DFT results

We ran r2SCAN+SOC on orthorhombic GaB$_{2}$P$_{3}$ (100) in Imm2 (6.7 Å thick film) (remark: doubtful: it includes the strain energy of another functional's geometry) and found that its specific surface energy is 1.21 J/m^2.
When Ta3NbRu6 in Amm2 is calculated with MACE-MPA-0 (machine-learned potential), the compression modulus is 202 GPa.